tetragonal RbScO<sub>2</sub> (space group #122), Ti substituting for Sc, 1 in 8 by r2SCAN → cell spin magnetic moment 1 Bohr magnetons, highest spin moment of any atom 0.533 Bohr magnetons